First-principles data

[PET-MAD (a learned potential, unrelaxed)] amorphous Ti0.62(Si,Ge)0.38 contact on Si0.5Ge0.5 (sample 3) with the Ge atom at site 3 of layer 3 (coordinated to 1 Ti, 1 Ge and 2 Si) replaced by Ga: energy change on segregation from the bulk = 0.175 eV
[HSE06+SOC] indium incorporated interstitially in an amorphous Ti0.50Si0.50 film contacting Si (site 2 of sample 25, with 2 titanium and 7 silicon neighbors): energy change on segregation from the bulk = -1.19 eV, shift in the Schottky barrier for electrons = 0.188 eV
[r2SCAN (VASP, relaxed)] sample 2 of an amorphous Ti0.33Si0.67 contact to Si with B inserted in a void within the film (site 1, without neighbours): energy change on segregation from the bulk = -0.861 eV, shift in the Schottky barrier for electrons = -0.227 eV, volume increase due to the dopant = 1.30 Å^3
[HSE06 (our DFT code, unrelaxed)] Se-for-Si substitution in layer 1 of a-Ti0.50Si0.50/Si interface sample 11 (site 3, NN: 6 Ti + 2 Si): energy change on segregation from the bulk = -1.95 eV, shift in the Schottky barrier for electrons = -0.0877 eV